Computed values

| compound | space group | case | functional | remark | result | experiment |
|---|---|---|---|---|---|---|
| monoclinic NbAgKCsS4 | C2/c | - | r2SCAN meta-GGA | - | calculated minimum vertical gap between the valence and conduction bands 2.55 eV | - |
| monoclinic TiTaVCo3Ge2Bi | Cm | - | r2SCAN meta-GGA | - | ρ 9.60 g/cm^3; E_compound − E_competing phases 93 meV/atom; atomisation energy per atom 4.92 eV/atom | - |
| 2H-WTe2 | P63/mmc | - | HSE06 hybrid DFT | - | calculated minimum vertical gap between the valence and conduction bands 1.36 eV; calculated Eg (with SOC) 0.97 eV | WTe2 (1T', 6-layer polytype): band gap = 0.06 eV (quantum spin Hall monolayer on bilayer graphene/6H-SiC, ARPES) |
| triclinic Dy15AsO24 | P1 | - | derived from HSE06, and from the study of self-trapping (r²SCAN, with the carrier's self-interaction removed), with any spin-orbit correction | 4f levels left out | calculated band gap (including any spin-orbit correction) minus the self-trapped hole level depth 2.21 eV | - |
| cubic InTh3N | Pm-3m | - | r2SCAN meta-GGA | - | shear modulus G 47 GPa; elastic modulus (E) 122 GPa | - |
| monoclinic As12SeS8 | Cm | - | an optimally tuned hybrid with spin-orbit coupling | - | calculated band gap 3.02 eV | - |
| Nb5C6 | Cmmm | - | r2SCAN meta-GGA | - | total magnetic moment per atom 0.00 μB per atom | - |
| Co3Ni2BeGe3 | P3m1 | (0001) surface | r2SCAN meta-GGA | - | surface energy per unit area 0.98 J/m2 | - |